First-principles data

Within G0W0@ωB97X-D3(BJ)//ωB97X-D3(BJ), gaseous NbCl4(NHtBu) (name: (tert-butylamido)tetrachloroniobium) (remark: not checked against measurements) is found to have a vertical ionization energy from occupied level 13 (counted from the HOMO, degenerate levels as one) of 13.7 eV, a vertical ionization energy from occupied level 14 (counted from the HOMO, degenerate levels as one) of 14.2 eV, a vertical ionization energy from occupied level 15 (counted from the HOMO, degenerate levels as one) of 14.7 eV, a vertical ionization energy from occupied level 16 (counted from the HOMO, degenerate levels as one) of 15.2 eV, a vertical ionization energy from occupied level 17 (counted from the HOMO, degenerate levels as one) of 16.0 eV and a vertical ionization energy from occupied level 18 (counted from the HOMO, degenerate levels as one) of 16.4 eV.
gaseous Si(iPr)Cl3 (name: trichloro(isopropyl)silane) was studied in G0W0@ωB97X-D3(BJ)//ωB97X-D3(BJ), where its vertical ionization energy from occupied level 13 (counted from the HOMO, degenerate levels as one) equals 17.5 eV.